Calculated properties

substitution step from [ReO₃(OH)(H₂O)] + C₆H₈O₇ to [ReO₂(C₆H₆O₇)(OH)(H₂O)] + H₂O in water, ligand, in any protonation state: citrate by PBE0-D3(BJ)/SMD//B3LYP-D4 with 12 explicit outer waters (remark: not checked against measurements, and ωB97M-V/SMD's mean absolute error on binding constants is 2.5 log units; a species may have a lower form) => decadic logarithm of Keq at 25 °C -0.2
ligand substitution in aqueous medium ([MoO(OH)₃(H₂O)] + C₆H₆O₂ ⇄ [MoO(C₆H₄O₂)(OH)(H₂O)] + 2 H₂O), ligand, in any protonation state: catecholate by ωB97M-V/C-PCM//B3LYP-D4 with no outer waters (remark: not checked against measurements, and ωB97M-V/SMD's mean absolute error on binding constants is 9.3 log units) => decadic logarithm of Keq at 25 °C 3.9
the aqueous equilibrium [Ta(C5H7O2)(OH)4] + C5H8O2 ⇌ [TaO(C5H7O2)2(OH)] + 2 H2O, ligand, in any protonation state: acetylacetonate by LC-ωPBE-D3(BJ)/SMD//B3LYP-D4 with no outer waters (remark: not checked against measurements, and ωB97M-V/SMD's mean absolute error on binding constants is 9.3 log units) => decadic logarithm of Keq at 25 °C 0.0
substitution step from [Hf(OH)₄(H₂O)₂] + C₆H₅NO₂ to [Hf(C₆H₄NO₂)(OH)₃(H₂O)₂] + H₂O in water, ligand, in any protonation state: picolinate by PBE0-D3(BJ)/SMD//B3LYP-D4 with no outer waters (remark: not checked against measurements, and ωB97M-V/SMD's mean absolute error on binding constants is 9.3 log units) => decadic logarithm of Keq at 25 °C 5.1
reaction of [Hf(C₃H₂O₄)(OH)₄]²⁻ with C₃H₄O₄ in water to give [Hf(C₃H₂O₄)₂(OH)₂]²⁻ plus 2 H₂O, ligand, in any protonation state: malonate by PBE0-D3(BJ)/SMD//B3LYP-D4 with 12 explicit outer waters (remark: not checked against measurements, and ωB97M-V/SMD's mean absolute error on binding constants is 2.5 log units) => decadic logarithm of Keq at 25 °C 9.2
[WO₄]2- + C₂H₆O₂ = [WO₃(C₂H₄O₂)(H₂O)]2- (aqueous), ligand, in any protonation state: ethylene glycol by DLPNO-CCSD(T)/CBS//B3LYP-D4 plus ωB97M-V/SMD solvation with no outer waters (remark: not checked against measurements, and ωB97M-V/SMD's mean absolute error on binding constants is 9.3 log units) => decadic logarithm of Keq at 25 °C -6.9
aqueous reaction [As(HPO₄)(OH)₄]⁻ + H₃PO₄ → [As(H₂PO₄)₂(OH)₄]⁻, ligand, in any protonation state: phosphate by LC-ωPBE-D3(BJ)/SMD//B3LYP-D4 with no outer waters (remark: not checked against measurements, and ωB97M-V/SMD's mean absolute error on binding constants is 9.3 log units) => decadic logarithm of Keq at 25 °C 1.0
reaction [WO₃(OH)]⁻ + C₂H₄O₃ ⇌ [WO₂(C₂H₂O₃)(OH)]⁻ + H₂O in aqueous solution, ligand, in any protonation state: glycolate by r²SCAN-D4/SMD//B3LYP-D4 with no outer waters (remark: not checked against measurements, and ωB97M-V/SMD's mean absolute error on binding constants is 9.3 log units) => decadic logarithm of Keq at 25 °C 6.8
reaction of [Ge(OH)₆]²⁻ with C₂H₄O₃ in water to give [Ge(C₂H₂O₃)(OH)₄]²⁻ plus 2 H₂O, ligand, in any protonation state: glycolate by ωB97M-V/SMD//B3LYP-D4 with 12 explicit outer waters (remark: not checked against measurements, and ωB97M-V/SMD's mean absolute error on binding constants is 2.5 log units) => decadic logarithm of Keq at 25 °C 11.8, ΔrG° at 25 °C -67.6 kJ mol⁻¹
ligand substitution in aqueous medium ([Sb(OH)₃] + C₁₀H₁₆N₂O₈ ⇄ [Sb(C₁₀H₁₃N₂O₈)] + 3 H₂O), ligand, in any protonation state: ethylenediaminetetraacetate by PBE0-D3(BJ)/SMD//B3LYP-D4 with 12 explicit outer waters (remark: not checked against measurements, and ωB97M-V/SMD's mean absolute error on binding constants is 2.5 log units) => decadic logarithm of Keq at 25 °C 8.4
solution-phase reaction [Ge(C₃H₂O₄)(OH)₃(H₂O)]⁻ + C₃H₄O₄ ⇌ [Ge(C₃H₂O₄)₂(OH)(H₂O)]⁻ + 2 H₂O in water, ligand, in any protonation state: malonate by PBE0-D3(BJ)/SMD//B3LYP-D4 with 12 explicit outer waters (remark: not checked against measurements, and ωB97M-V/SMD's mean absolute error on binding constants is 2.5 log units) => decadic logarithm of Keq at 25 °C 6.6
the aqueous equilibrium [Sb(C2H3O2)(OH)2(H2O)] + C2H4O2 ⇌ [Sb(C2H3O2)2(OH)(H2O)] + H2O, ligand, in any protonation state: acetate by PBE0-D3(BJ)/SMD//B3LYP-D4 with 12 explicit outer waters (remark: not checked against measurements, and ωB97M-V/SMD's mean absolute error on binding constants is 2.5 log units) => decadic logarithm of Keq at 25 °C -0.6
the aqueous equilibrium [Hf(C2O4)(OH)4]²⁻ + C2H2O4 ⇌ [Hf(C2O4)2(OH)2(H2O)]²⁻ + H2O, ligand, in any protonation state: oxalate by r²SCAN-D4/SMD//B3LYP-D4 with 12 explicit outer waters (remark: not checked against measurements, and ωB97M-V/SMD's mean absolute error on binding constants is 2.5 log units) => decadic logarithm of Keq at 25 °C 16.6
aqueous reaction [WO₃(OH)]⁻ + C₇H₆O₃ → [WO₂(C₇H₄O₃)(OH)(H₂O)]⁻, ligand, in any protonation state: salicylate by r²SCAN-D4/SMD//B3LYP-D4 with 12 explicit outer waters (remark: not checked against measurements, and ωB97M-V/SMD's mean absolute error on binding constants is 2.5 log units) => decadic logarithm of Keq at 25 °C 4.1
substitution step from [ReO₃(OH)(H₂O)] + C₄H₆O₆ to [ReO₃(C₄H₅O₆)(H₂O)] + H₂O in water, ligand, in any protonation state: L-tartrate by ωB97M-V/SMD//B3LYP-D4 with no outer waters (remark: not checked against measurements, and ωB97M-V/SMD's mean absolute error on binding constants is 9.3 log units) => decadic logarithm of Keq at 25 °C -2.4, ΔrG° at 25 °C 13.5 kJ mol⁻¹
the aqueous equilibrium [Hf(C2H3O2)(OH)(H2O)4]²⁺ + C2H4O2 ⇌ [Hf(C2H3O2)2(H2O)4]²⁺ + H2O, ligand, in any protonation state: acetate by ωB97M-V/SMD//B3LYP-D4 with 12 explicit outer waters (remark: not checked against measurements, and ωB97M-V/SMD's mean absolute error on binding constants is 2.5 log units) => decadic logarithm of Keq at 25 °C 4.4, ΔrG° at 25 °C -25.0 kJ mol⁻¹
substitution step from [VO(OH)₃] + C₆H₈O₇ to [VO(C₆H₆O₇)(OH)(H₂O)] + H₂O in water, ligand, in any protonation state: citrate by ωB97M-V/C-PCM//B3LYP-D4 with no outer waters (remark: not checked against measurements, and ωB97M-V/SMD's mean absolute error on binding constants is 9.3 log units) => decadic logarithm of Keq at 25 °C -0.7
aqueous reaction [WO₃(H₃SiO₄)]⁻ + H₄SiO₄ → [WO₂(H₃SiO₄)₂(OH)]⁻, ligand, in any protonation state: silicate by ωB97M-V/C-PCM//B3LYP-D4 with no outer waters (remark: not checked against measurements, and ωB97M-V/SMD's mean absolute error on binding constants is 9.3 log units) => decadic logarithm of Keq at 25 °C 2.3
the aqueous equilibrium [MoO(OH)3(H2O)] + NO3⁻ + H⁺ ⇌ [MoO(NO3)(OH)2(H2O)2], ligand, in any protonation state: nitrate by ωB97M-V/SMD//B3LYP-D4 with 12 explicit outer waters (remark: not checked against measurements, and ωB97M-V/SMD's mean absolute error on binding constants is 2.5 log units) => decadic logarithm of Keq at 25 °C 0.5, ΔrG° at 25 °C -2.9 kJ mol⁻¹
ligand substitution in aqueous medium ([Hf(OH)₄(H₂O)₂] + C₄H₆O₄ ⇄ [Hf(C₄H₄O₄)(OH)₂(H₂O)₂] + 2 H₂O), ligand, in any protonation state: succinate by PBE0-D3(BJ)/SMD//B3LYP-D4 with 12 explicit outer waters (remark: not checked against measurements, and ωB97M-V/SMD's mean absolute error on binding constants is 2.5 log units) => decadic logarithm of Keq at 25 °C 7.0
[Zr(OH)₂(H₂O)₆]²⁺ + C₇H₆O₃ = [Zr(C₇H₄O₃)(H₂O)₆]²⁺ + 2 H₂O (aqueous), ligand, in any protonation state: salicylate by ωB97M-V/C-PCM//B3LYP-D4 with no outer waters (remark: not checked against measurements, and ωB97M-V/SMD's mean absolute error on binding constants is 9.3 log units) => decadic logarithm of Keq at 25 °C 1.0
reaction [MoO(OH)₃(H₂O)] + C₂H₄O₂ ⇌ [MoO(C₂H₃O₂)(OH)₂(H₂O)₂] in aqueous solution, ligand, in any protonation state: acetate by PBE0-D3(BJ)/SMD//B3LYP-D4 with no outer waters (remark: not checked against measurements, and ωB97M-V/SMD's mean absolute error on binding constants is 9.3 log units) => decadic logarithm of Keq at 25 °C -0.6
substitution step from [WO(OH)₃(H₂O)₂] + H₃PO₄ to [WO(H₂PO₄)(OH)₂(H₂O)₂] + H₂O in water, ligand, in any protonation state: phosphate by r²SCAN-D4/SMD//B3LYP-D4 with 12 explicit outer waters (remark: not checked against measurements, and ωB97M-V/SMD's mean absolute error on binding constants is 2.5 log units; a structure keeps a stray imaginary mode) => decadic logarithm of Keq at 25 °C 1.1
reaction [WO₂(C₃H₂O₄)(OH)(H₂O)]⁻ + C₃H₄O₄ ⇌ [WO₂(C₃H₃O₄)₂(OH)]⁻ + H₂O in aqueous solution, ligand, in any protonation state: malonate by LC-ωPBE-D3(BJ)/SMD//B3LYP-D4 with no outer waters (remark: not checked against measurements, and ωB97M-V/SMD's mean absolute error on binding constants is 9.3 log units) => decadic logarithm of Keq at 25 °C -0.6
the aqueous equilibrium [WO4]²⁻ + C6H6O ⇌ [WO3(C6H5O)(OH)]²⁻, ligand, in any protonation state: phenolate by DLPNO-CCSD(T)/CBS//B3LYP-D4 plus ωB97M-V/SMD solvation with no outer waters (remark: not checked against measurements, and ωB97M-V/SMD's mean absolute error on binding constants is 9.3 log units) => decadic logarithm of Keq at 25 °C -5.6
the aqueous equilibrium [NbO(OH)3(H2O)2] + C10H16N2O8 ⇌ [NbO(C10H13N2O8)(H2O)] + 4 H2O, ligand, in any protonation state: ethylenediaminetetraacetate by ωB97M-V/C-PCM//B3LYP-D4 with no outer waters (remark: not checked against measurements, and ωB97M-V/SMD's mean absolute error on binding constants is 9.3 log units) => decadic logarithm of Keq at 25 °C 19.1
ligand substitution in aqueous medium ([Zr(OH)₄(H₂O)₂] + C₉H₇NO ⇄ [Zr(C₉H₆NO)(OH)₃(H₂O)] + 2 H₂O), ligand, in any protonation state: 8-hydroxyquinolinate by ωB97M-V/SMD//B3LYP-D4 with 12 explicit outer waters (remark: not checked against measurements, and ωB97M-V/SMD's mean absolute error on binding constants is 2.5 log units) => decadic logarithm of Keq at 25 °C 9.5, ΔrG° at 25 °C -54.3 kJ mol⁻¹
aqueous equilibrium [Hf(OH)4(H2O)2] + H3P2O7⁻ + H⁺ ⇌ [Hf(H2P2O7)(OH)2(H2O)4], ligand, in any protonation state: pyrophosphate by ωB97M-V/SMD//B3LYP-D4 with 12 explicit outer waters (remark: not checked against measurements, and ωB97M-V/SMD's mean absolute error on binding constants is 2.5 log units; a species often fell apart among outer waters) => decadic logarithm of Keq at 25 °C 13.2, ΔrG° at 25 °C -75.4 kJ mol⁻¹
the aqueous equilibrium [Ru(OH)4(H2O)2] + C4H6O6 ⇌ [Ru(C4H3O6)(OH)(H2O)2] + 3 H2O, ligand, in any protonation state: L-tartrate by r²SCAN-D4/SMD//B3LYP-D4 with no outer waters (remark: not checked against measurements, and ωB97M-V/SMD's mean absolute error on binding constants is 9.3 log units) => decadic logarithm of Keq at 25 °C 13.8
reaction of [Ge(OH)₆]²⁻ with C₃H₆O₃ in water to give [Ge(C₃H₄O₃)(OH)₄]²⁻ plus 2 H₂O, ligand, in any protonation state: L-lactate by PBE0-D3(BJ)/SMD//B3LYP-D4 with no outer waters (remark: not checked against measurements, and ωB97M-V/SMD's mean absolute error on binding constants is 9.3 log units) => decadic logarithm of Keq at 25 °C 14.8
ligand substitution in aqueous medium ([Sb(H₂PO₄)(OH)₂(H₂O)₂] + H₃PO₄ ⇄ [Sb(H₂PO₄)₂(OH)(H₂O)] + 2 H₂O), ligand, in any protonation state: phosphate by LC-ωPBE-D3(BJ)/SMD//B3LYP-D4 with no outer waters (remark: not checked against measurements, and ωB97M-V/SMD's mean absolute error on binding constants is 9.3 log units) => decadic logarithm of Keq at 25 °C 5.8
reaction [Sn(OH)₆]²⁻ + C₂H₅NO₂ ⇌ [Sn(C₂H₄NO₂)(OH)₅]²⁻ + H₂O in aqueous solution, ligand, in any protonation state: glycinate by LC-ωPBE-D3(BJ)/SMD//B3LYP-D4 with no outer waters (remark: not checked against measurements, and ωB97M-V/SMD's mean absolute error on binding constants is 9.3 log units) => decadic logarithm of Keq at 25 °C 3.9